DFT results

formula	space group	case	method	remark	result	observed
Pd<sub>3</sub>Ag<sub>2</sub>Cu<sub>7</sub>	P-4m2	-	PET-OMat-S (machine-learned potential)	-	min. optical phonon freq. at Γ (imag. as negative) 67.79 1/cm	-
wurtzite CdS	-	+2.4% biaxial strain in the (11-20) plane	DFT (LDA)	-	reciprocal of the direction-averaged inverse hole effective mass 0.285 m0; strain energy 7.348 meV per atom; mean biaxial stress (tension positive) 2.204 GPa	unstrained CdS (P63mc): hole mass 0.8 m_e (300 K)
TiSnS<sub>2</sub>Se<sub>2</sub>	P3m1	-	rSCAN	doubtful: the gap is so narrow that the bands may be inverted	reciprocal of the direction-averaged inverse hole effective mass 0.200 m0	-
In<sub>3</sub>ScO<sub>6</sub>	R3	-	SevenNet-0 (machine-learned potential)	-	min. optical phonon freq. at Γ (imag. as negative) 122.1 1/cm	-
GeSiO4	Cmmm	+2% biaxial strain in the (001) plane	PBE0@PBE	-	theoretical minimum direct energy gap 5.539 eV	-
HfWTe<sub>2</sub>Se<sub>2</sub>	-	2D slab	DFT-PBE	-	N(E) within ~0.2 eV of E<sub>F</sub> 0.586 states/eV per atom	-
InSbSe<sub>2</sub>Te	R3m	-	DFT (LDA)	-	volume per atom 26.8 A^3/atom	-
SrCaTi<sub>2</sub>O<sub>6</sub>	R3m	on the lattice of BaCaTi2O6	DFT-PBEsol	-	theoretical band-gap energy 2.37 eV	-